Calculated properties

SiO2(101) (α-cristobalite, 4.9 single silanols/nm²), reaction O-Mg(C5H5)* + N2H4 → O-Mg(NHNH2)* + CpH (co-reactant's ligand exchange; following O-H* + MgCp2 → O-Mg(C5H5)* + CpH; the grafted Mg is bonded to one O and one OH of the surface), simulation cell of area 1.63 nm²
functional: r2SCAN+rVV10
remark: not checked against measurements
initial-state adsorption energy ΔE_ads (negative if energetically favourable): -1.18 eV
overall reaction energy at the most favourable site found (isolated reactants → isolated products): 1.19 eV

Ge(111), with one H on each top Ge atom, etch step F2(g) → F (on a further Ge) + F (on a further Ge), with the surface's Ge-H parted, and Ge-H and H-F formed (the first reaction of F2 near the Ge-Ge back bond of (*Ge)GeF3; once the site has reacted with 2 HF), 1.25 nm² cell
functional: HSE06-D3(BJ)//r2SCAN+rVV10
remark: not checked against measurements
binding energy of the reactant to the surface (negative if bound): -0.04 eV
energy of the product state with respect to the non-interacting reactants: -4.65 eV

otherwise H-covered Si(001)-2×1, reaction Ga(C2H5)3(g) → Ga(C2H5)2* + C2H5* (dissociative adsorption) at neighbouring atoms of two dimers in one row (bare Si and bare Si), 2.36 nm² cell
functional: rev-vdW-DF2//r2SCAN+rVV10
remark: not checked against measurements
binding energy before reaction (negative if bound): -1.21 eV
overall reaction energy, from the separated reactants to the product: -3.19 eV

β-Si3N4(0001) with 6.0 NH2 and 6.0 NH per nm², reaction N-H* + Ti(C5Me5)(OMe)3 → N-Ti(C5Me5)(OMe)2* + MeOH (first ligand exchange), 1.50 nm² cell
functional: RPBE//r2SCAN+rVV10
remark: not checked against measurements
initial-state adsorption energy ΔE_ads (negative if energetically favourable): 0.34 eV
reaction energy after byproduct desorption, relative to the separated reactants: 1.64 eV
relative energy of the adsorbed product state before desorption (separated reactants = 0): 1.68 eV
desorption energy of the gas-phase product: -0.04 eV

hydroxylated α-Al2O3(0001) surface with 15.3 nm⁻² of bridging OH, reaction O-GaEt2* + H2O → O-GaEt(OH)* + C2H6 (co-reactant's ligand exchange; following O-H* + GaEt3 → O-GaEt2* + C2H6; the grafted Ga is bonded to one O and one OH of the surface), simulation cell of area 1.37 nm²
functional: HSE06-D3(BJ)//r2SCAN+rVV10
remark: not checked against measurements; includes a rearrangement of the surface
initial-state adsorption energy ΔE_ads (negative if energetically favourable): -0.59 eV